Simulation summary

orthorhombic ordered In$_{0.5}$Al$_{0.5}$Te [No. 62] was studied in TM (remark: doubtful: it includes the strain energy of another functional's geometry), where its total energy with respect to the I4/mcm structure equals 86.89 meV atom⁻¹.

monoclinic CoSi$_2$ [No. 12] was studied in LDA (remark: doubtful: it includes the strain energy of another functional's geometry), where its total energy with respect to the I4/mcm structure equals 7.69 meV atom⁻¹.